Calculated properties

crystal  symmetry  case  functional  remark  highest optical phonon frequency at Γ [cm⁻¹]
ordered Bi2Te0.5Se2.5  Cm, No. 8  -  PET-MAD-S 1.6+D3(BJ) (machine-learned potential)  without LO-TO splitting  174
NbPd2Pt  P4/mmm, No. 123  -  r²SCAN  without LO-TO splitting  199
CsAlSe3  Cc, No. 9  -0.8% biaxial strain parallel to (001)  B3LYP  without LO-TO splitting  392
MgSc2In  P4/mmm  -  GGA-PBEsol  without LO-TO splitting  268